{"formula": "gaseous CuCl(NMe3)", "case": "name: chloro(trimethylamine)copper", "xc": "binary-encounter-Bethe (BEB) theory on G0W0 levels//ωB97X-D3(BJ)", "remark": "not checked against measurements", "total electron-impact ionization cross section at 10 eV [Å²]": 0.280, "total electron-impact ionization cross section at 12 eV [Å²]": 1.05, "total electron-impact ionization cross section at 15 eV [Å²]": 2.49, "total electron-impact ionization cross section at 20 eV [Å²]": 5.78, "total electron-impact ionization cross section at 30 eV [Å²]": 11.1, "total electron-impact ionization cross section at 50 eV [Å²]": 16.1}
{"formula": "gaseous GeMe(OH)2", "case": "name: dihydroxo(methyl)germanium", "xc": "binary-encounter-Bethe (BEB) theory on G0W0 levels//ωB97X-D3(BJ)", "remark": "not checked against measurements", "total electron-impact ionization cross section at 10 eV [Å²]": 0.176, "total electron-impact ionization cross section at 12 eV [Å²]": 0.424, "total electron-impact ionization cross section at 15 eV [Å²]": 1.40, "total electron-impact ionization cross section at 20 eV [Å²]": 3.70, "total electron-impact ionization cross section at 30 eV [Å²]": 7.03, "total electron-impact ionization cross section at 50 eV [Å²]": 9.89}
{"formula": "gaseous SnMeCl2", "case": "name: dichloro(methyl)tin", "xc": "binary-encounter-Bethe (BEB) theory on G0W0 levels//ωB97X-D3(BJ)", "remark": "not checked against measurements", "total electron-impact ionization cross section at 10 eV [Å²]": 0.109, "total electron-impact ionization cross section at 12 eV [Å²]": 0.523, "total electron-impact ionization cross section at 15 eV [Å²]": 2.54, "total electron-impact ionization cross section at 20 eV [Å²]": 6.18, "total electron-impact ionization cross section at 30 eV [Å²]": 10.8, "total electron-impact ionization cross section at 50 eV [Å²]": 14.0}
{"formula": "gaseous TiCl2(OtBu)", "case": "name: (tert-butoxo)dichlorotitanium", "xc": "binary-encounter-Bethe (BEB) theory on G0W0 levels//ωB97X-D3(BJ)", "remark": "not checked against measurements", "total electron-impact ionization cross section at 10 eV [Å²]": 0.0622, "total electron-impact ionization cross section at 12 eV [Å²]": 0.376, "total electron-impact ionization cross section at 15 eV [Å²]": 2.94, "total electron-impact ionization cross section at 20 eV [Å²]": 8.28, "total electron-impact ionization cross section at 30 eV [Å²]": 15.8, "total electron-impact ionization cross section at 50 eV [Å²]": 21.9}
{"formula": "gaseous SnBrI2", "case": "name: bromodiiodotin", "xc": "binary-encounter-Bethe (BEB) theory on G0W0 levels//ωB97X-D3(BJ)", "remark": "not checked against measurements", "total electron-impact ionization cross section at 10 eV [Å²]": 0.187, "total electron-impact ionization cross section at 12 eV [Å²]": 2.13, "total electron-impact ionization cross section at 15 eV [Å²]": 6.14, "total electron-impact ionization cross section at 20 eV [Å²]": 11.3, "total electron-impact ionization cross section at 30 eV [Å²]": 16.9, "total electron-impact ionization cross section at 50 eV [Å²]": 19.7}
{"formula": "gaseous SnHBr2", "case": "name: dibromohydridotin", "xc": "binary-encounter-Bethe (BEB) theory on G0W0 levels//ωB97X-D3(BJ)", "remark": "not checked against measurements", "total electron-impact ionization cross section at 10 eV [Å²]": 0.121, "total electron-impact ionization cross section at 12 eV [Å²]": 0.939, "total electron-impact ionization cross section at 15 eV [Å²]": 3.46, "total electron-impact ionization cross section at 20 eV [Å²]": 7.02, "total electron-impact ionization cross section at 30 eV [Å²]": 11.1, "total electron-impact ionization cross section at 50 eV [Å²]": 13.4}
{"formula": "gaseous Mn(OH)(CO)3", "case": "name: tricarbonyl(hydroxo)manganese", "xc": "binary-encounter-Bethe (BEB) theory on G0W0 levels//ωB97X-D3(BJ)", "remark": "not checked against measurements", "total electron-impact ionization cross section at 10 eV [Å²]": 0.229, "total electron-impact ionization cross section at 12 eV [Å²]": 0.649, "total electron-impact ionization cross section at 15 eV [Å²]": 1.54, "total electron-impact ionization cross section at 20 eV [Å²]": 4.03, "total electron-impact ionization cross section at 30 eV [Å²]": 8.52, "total electron-impact ionization cross section at 50 eV [Å²]": 12.9}
{"formula": "gaseous Al(vinyl)", "case": "name: vinylaluminium", "xc": "binary-encounter-Bethe (BEB) theory on G0W0 levels//ωB97X-D3(BJ)", "remark": "not checked against measurements", "total electron-impact ionization cross section at 10 eV [Å²]": 0.636, "total electron-impact ionization cross section at 12 eV [Å²]": 1.47, "total electron-impact ionization cross section at 15 eV [Å²]": 2.93, "total electron-impact ionization cross section at 20 eV [Å²]": 5.06, "total electron-impact ionization cross section at 30 eV [Å²]": 7.65, "total electron-impact ionization cross section at 50 eV [Å²]": 9.18}
{"formula": "gaseous MgH(vinyl)", "case": "name: hydrido(vinyl)magnesium", "xc": "binary-encounter-Bethe (BEB) theory on G0W0 levels//ωB97X-D3(BJ)", "remark": "not checked against measurements", "total electron-impact ionization cross section at 10 eV [Å²]": 0.102, "total electron-impact ionization cross section at 12 eV [Å²]": 0.950, "total electron-impact ionization cross section at 15 eV [Å²]": 2.42, "total electron-impact ionization cross section at 20 eV [Å²]": 4.66, "total electron-impact ionization cross section at 30 eV [Å²]": 7.35, "total electron-impact ionization cross section at 50 eV [Å²]": 9.01}
{"formula": "gaseous GeBrI", "case": "name: bromoiodogermylene", "xc": "binary-encounter-Bethe (BEB) theory on G0W0 levels//ωB97X-D3(BJ)", "remark": "not checked against measurements", "total electron-impact ionization cross section at 10 eV [Å²]": 0.139, "total electron-impact ionization cross section at 12 eV [Å²]": 1.53, "total electron-impact ionization cross section at 15 eV [Å²]": 4.35, "total electron-impact ionization cross section at 20 eV [Å²]": 7.94, "total electron-impact ionization cross section at 30 eV [Å²]": 11.9, "total electron-impact ionization cross section at 50 eV [Å²]": 14.0}
{"formula": "gaseous Zr(CH2SiMe3)Cl3", "case": "name: trichloro(trimethylsilylmethyl)zirconium", "xc": "binary-encounter-Bethe (BEB) theory on G0W0 levels//ωB97X-D3(BJ)", "remark": "not checked against measurements", "total electron-impact ionization cross section at 10 eV [Å²]": 0.00633, "total electron-impact ionization cross section at 12 eV [Å²]": 0.534, "total electron-impact ionization cross section at 15 eV [Å²]": 4.23, "total electron-impact ionization cross section at 20 eV [Å²]": 11.9, "total electron-impact ionization cross section at 30 eV [Å²]": 21.9, "total electron-impact ionization cross section at 50 eV [Å²]": 29.3}
{"formula": "gaseous Sn(OH)(OiPr)", "case": "name: hydroxo(isopropoxo)tin", "xc": "binary-encounter-Bethe (BEB) theory on G0W0 levels//ωB97X-D3(BJ)", "remark": "not checked against measurements", "total electron-impact ionization cross section at 10 eV [Å²]": 0.0520, "total electron-impact ionization cross section at 12 eV [Å²]": 0.630, "total electron-impact ionization cross section at 15 eV [Å²]": 2.36, "total electron-impact ionization cross section at 20 eV [Å²]": 6.04, "total electron-impact ionization cross section at 30 eV [Å²]": 11.3, "total electron-impact ionization cross section at 50 eV [Å²]": 15.6}
{"formula": "gaseous La(NH2)3", "case": "name: triamidolanthanum", "xc": "binary-encounter-Bethe (BEB) theory on G0W0 levels//ωB97X-D3(BJ)", "remark": "not checked against measurements", "total electron-impact ionization cross section at 10 eV [Å²]": 0.740, "total electron-impact ionization cross section at 12 eV [Å²]": 2.03, "total electron-impact ionization cross section at 15 eV [Å²]": 4.15, "total electron-impact ionization cross section at 20 eV [Å²]": 7.44, "total electron-impact ionization cross section at 30 eV [Å²]": 11.6, "total electron-impact ionization cross section at 50 eV [Å²]": 15.1}
{"formula": "gaseous Mo(O)MeCl", "case": "name: chloro(methyl)oxomolybdenum", "xc": "binary-encounter-Bethe (BEB) theory on G0W0 levels//ωB97X-D3(BJ)", "remark": "not checked against measurements", "total electron-impact ionization cross section at 10 eV [Å²]": 0.0779, "total electron-impact ionization cross section at 12 eV [Å²]": 0.461, "total electron-impact ionization cross section at 15 eV [Å²]": 1.99, "total electron-impact ionization cross section at 20 eV [Å²]": 5.11, "total electron-impact ionization cross section at 30 eV [Å²]": 9.17, "total electron-impact ionization cross section at 50 eV [Å²]": 12.4}
{"formula": "gaseous MoCl4(OtBu)", "case": "name: (tert-butoxo)tetrachloromolybdenum", "xc": "binary-encounter-Bethe (BEB) theory on Hartree-Fock orbitals with an ωB97M-V threshold", "remark": "not checked against measurements; its ionization threshold is unsure", "total electron-impact ionization cross section at 10 eV [Å²]": 0.0810}
{"formula": "gaseous WSF", "case": "name: fluorosulfidotungsten", "xc": "binary-encounter-Bethe (BEB) theory on G0W0 levels//ωB97X-D3(BJ)", "remark": "not checked against measurements", "total electron-impact ionization cross section at 10 eV [Å²]": 0.107, "total electron-impact ionization cross section at 12 eV [Å²]": 0.943, "total electron-impact ionization cross section at 15 eV [Å²]": 2.58, "total electron-impact ionization cross section at 20 eV [Å²]": 4.98, "total electron-impact ionization cross section at 30 eV [Å²]": 8.02, "total electron-impact ionization cross section at 50 eV [Å²]": 10.1}
{"formula": "gaseous Hf(OMe)4(NHMe2)", "case": "name: (dimethylamine)tetramethoxohafnium", "xc": "binary-encounter-Bethe (BEB) theory on G0W0 levels//ωB97X-D3(BJ)", "remark": "not checked against measurements", "total electron-impact ionization cross section at 10 eV [Å²]": 0.130, "total electron-impact ionization cross section at 12 eV [Å²]": 1.62, "total electron-impact ionization cross section at 15 eV [Å²]": 4.47, "total electron-impact ionization cross section at 20 eV [Å²]": 11.7, "total electron-impact ionization cross section at 30 eV [Å²]": 22.3, "total electron-impact ionization cross section at 50 eV [Å²]": 31.4}
{"formula": "gaseous CClBr2", "case": "name: dibromochloromethyl radical", "xc": "binary-encounter-Bethe (BEB) theory on G0W0 levels//ωB97X-D3(BJ)", "remark": "not checked against measurements", "total electron-impact ionization cross section at 10 eV [Å²]": 0.144, "total electron-impact ionization cross section at 12 eV [Å²]": 0.614, "total electron-impact ionization cross section at 15 eV [Å²]": 2.58, "total electron-impact ionization cross section at 20 eV [Å²]": 5.93, "total electron-impact ionization cross section at 30 eV [Å²]": 10.2, "total electron-impact ionization cross section at 50 eV [Å²]": 13.3}
{"formula": "gaseous TeCl(NHMe)", "case": "name: chloro(methylamido)tellurium", "xc": "binary-encounter-Bethe (BEB) theory on G0W0 levels//ωB97X-D3(BJ)", "remark": "not checked against measurements", "total electron-impact ionization cross section at 10 eV [Å²]": 0.505, "total electron-impact ionization cross section at 12 eV [Å²]": 1.40, "total electron-impact ionization cross section at 15 eV [Å²]": 3.43, "total electron-impact ionization cross section at 20 eV [Å²]": 6.79, "total electron-impact ionization cross section at 30 eV [Å²]": 11.2, "total electron-impact ionization cross section at 50 eV [Å²]": 14.2}
{"formula": "gaseous MoH2F3", "case": "name: trifluorodihydridomolybdenum", "xc": "binary-encounter-Bethe (BEB) theory on G0W0 levels//ωB97X-D3(BJ)", "remark": "not checked against measurements", "total electron-impact ionization cross section at 10 eV [Å²]": 0.0117, "total electron-impact ionization cross section at 12 eV [Å²]": 0.158, "total electron-impact ionization cross section at 15 eV [Å²]": 0.515, "total electron-impact ionization cross section at 20 eV [Å²]": 2.15, "total electron-impact ionization cross section at 30 eV [Å²]": 4.93, "total electron-impact ionization cross section at 50 eV [Å²]": 7.59}
{"formula": "gaseous TaClBr", "case": "name: bromochlorotantalum", "xc": "binary-encounter-Bethe (BEB) theory on G0W0 levels//ωB97X-D3(BJ)", "remark": "not checked against measurements; a ground state's spin is unsure", "total electron-impact ionization cross section at 10 eV [Å²]": 0.510, "total electron-impact ionization cross section at 12 eV [Å²]": 1.27, "total electron-impact ionization cross section at 15 eV [Å²]": 3.62, "total electron-impact ionization cross section at 20 eV [Å²]": 7.01, "total electron-impact ionization cross section at 30 eV [Å²]": 10.8, "total electron-impact ionization cross section at 50 eV [Å²]": 13.2}
{"formula": "gaseous CFI2", "case": "name: fluorodiiodomethyl radical", "xc": "binary-encounter-Bethe (BEB) theory on G0W0 levels//ωB97X-D3(BJ)", "remark": "not checked against measurements", "total electron-impact ionization cross section at 10 eV [Å²]": 0.150, "total electron-impact ionization cross section at 12 eV [Å²]": 1.28, "total electron-impact ionization cross section at 15 eV [Å²]": 3.52, "total electron-impact ionization cross section at 20 eV [Å²]": 6.57, "total electron-impact ionization cross section at 30 eV [Å²]": 10.5, "total electron-impact ionization cross section at 50 eV [Å²]": 13.0}
{"formula": "gaseous SbH2(SH)", "case": "name: dihydrido(sulfanyl)antimony", "xc": "binary-encounter-Bethe (BEB) theory on Hartree-Fock orbitals with an ωB97M-V threshold", "remark": "not checked against measurements", "total electron-impact ionization cross section at 10 eV [Å²]": 0.151, "total electron-impact ionization cross section at 12 eV [Å²]": 1.01}
{"formula": "gaseous Si(NEt2)(OMe)3", "case": "name: (diethylamino)trimethoxysilane", "xc": "binary-encounter-Bethe (BEB) theory on G0W0 levels//ωB97X-D3(BJ)", "remark": "not checked against measurements", "total electron-impact ionization cross section at 10 eV [Å²]": 0.214, "total electron-impact ionization cross section at 12 eV [Å²]": 0.845, "total electron-impact ionization cross section at 15 eV [Å²]": 3.46, "total electron-impact ionization cross section at 20 eV [Å²]": 10.1, "total electron-impact ionization cross section at 30 eV [Å²]": 20.2, "total electron-impact ionization cross section at 50 eV [Å²]": 29.0}
{"formula": "gaseous CoBr(CO)3", "case": "name: bromotricarbonylcobalt", "xc": "binary-encounter-Bethe (BEB) theory on G0W0 levels//ωB97X-D3(BJ)", "remark": "not checked against measurements; a ground state's spin is unsure", "total electron-impact ionization cross section at 10 eV [Å²]": 0.264, "total electron-impact ionization cross section at 12 eV [Å²]": 1.17, "total electron-impact ionization cross section at 15 eV [Å²]": 2.56, "total electron-impact ionization cross section at 20 eV [Å²]": 5.11, "total electron-impact ionization cross section at 30 eV [Å²]": 9.89, "total electron-impact ionization cross section at 50 eV [Å²]": 14.4}
{"formula": "gaseous TiOI2", "case": "name: diiodooxotitanium", "xc": "binary-encounter-Bethe (BEB) theory on G0W0 levels//ωB97X-D3(BJ)", "remark": "not checked against measurements", "total electron-impact ionization cross section at 10 eV [Å²]": 0.00182, "total electron-impact ionization cross section at 12 eV [Å²]": 1.34, "total electron-impact ionization cross section at 15 eV [Å²]": 4.26, "total electron-impact ionization cross section at 20 eV [Å²]": 8.16, "total electron-impact ionization cross section at 30 eV [Å²]": 12.7, "total electron-impact ionization cross section at 50 eV [Å²]": 15.4}
{"formula": "gaseous TiCl3(Me-amd)", "case": "name: trichloro(N,N'-dimethylacetamidinato)titanium", "xc": "binary-encounter-Bethe (BEB) theory on Hartree-Fock orbitals with an ωB97M-V threshold", "remark": "not checked against measurements", "total electron-impact ionization cross section at 10 eV [Å²]": 0.182, "total electron-impact ionization cross section at 12 eV [Å²]": 0.567, "total electron-impact ionization cross section at 15 eV [Å²]": 2.86, "total electron-impact ionization cross section at 20 eV [Å²]": 8.32, "total electron-impact ionization cross section at 30 eV [Å²]": 16.5, "total electron-impact ionization cross section at 50 eV [Å²]": 23.5}
{"formula": "gaseous AgCl(C2H4)", "case": "name: chloro(ethylene)silver", "xc": "binary-encounter-Bethe (BEB) theory on G0W0 levels//ωB97X-D3(BJ)", "remark": "not checked against measurements", "total electron-impact ionization cross section at 10 eV [Å²]": 0.128, "total electron-impact ionization cross section at 12 eV [Å²]": 1.04, "total electron-impact ionization cross section at 15 eV [Å²]": 2.86, "total electron-impact ionization cross section at 20 eV [Å²]": 6.02, "total electron-impact ionization cross section at 30 eV [Å²]": 10.5, "total electron-impact ionization cross section at 50 eV [Å²]": 14.1}
{"formula": "gaseous AsMe2(NEtMe)", "case": "name: (ethylmethylamino)dimethylarsine", "xc": "binary-encounter-Bethe (BEB) theory on G0W0 levels//ωB97X-D3(BJ)", "remark": "not checked against measurements", "total electron-impact ionization cross section at 10 eV [Å²]": 0.560, "total electron-impact ionization cross section at 12 eV [Å²]": 1.45, "total electron-impact ionization cross section at 15 eV [Å²]": 3.70, "total electron-impact ionization cross section at 20 eV [Å²]": 8.83, "total electron-impact ionization cross section at 30 eV [Å²]": 16.0, "total electron-impact ionization cross section at 50 eV [Å²]": 21.5}
{"formula": "gaseous AlH2(NiPr2)", "case": "name: (diisopropylamido)dihydridoaluminium", "xc": "binary-encounter-Bethe (BEB) theory on G0W0 levels//ωB97X-D3(BJ)", "remark": "not checked against measurements", "total electron-impact ionization cross section at 10 eV [Å²]": 0.257, "total electron-impact ionization cross section at 12 eV [Å²]": 0.854, "total electron-impact ionization cross section at 15 eV [Å²]": 3.33, "total electron-impact ionization cross section at 20 eV [Å²]": 8.97, "total electron-impact ionization cross section at 30 eV [Å²]": 16.9, "total electron-impact ionization cross section at 50 eV [Å²]": 22.9}
{"formula": "gaseous SbH2(OtBu)", "case": "name: (tert-butoxo)dihydridoantimony", "xc": "binary-encounter-Bethe (BEB) theory on G0W0 levels//ωB97X-D3(BJ)", "remark": "not checked against measurements", "total electron-impact ionization cross section at 10 eV [Å²]": 0.0691, "total electron-impact ionization cross section at 12 eV [Å²]": 0.769, "total electron-impact ionization cross section at 15 eV [Å²]": 2.83, "total electron-impact ionization cross section at 20 eV [Å²]": 7.18, "total electron-impact ionization cross section at 30 eV [Å²]": 13.3, "total electron-impact ionization cross section at 50 eV [Å²]": 18.0}
{"formula": "gaseous SeHI", "case": "name: hydridoiodoselenium", "xc": "binary-encounter-Bethe (BEB) theory on G0W0 levels//ωB97X-D3(BJ)", "remark": "not checked against measurements", "total electron-impact ionization cross section at 10 eV [Å²]": 0.267, "total electron-impact ionization cross section at 12 eV [Å²]": 1.27, "total electron-impact ionization cross section at 15 eV [Å²]": 3.25, "total electron-impact ionization cross section at 20 eV [Å²]": 5.93, "total electron-impact ionization cross section at 30 eV [Å²]": 8.96, "total electron-impact ionization cross section at 50 eV [Å²]": 10.5}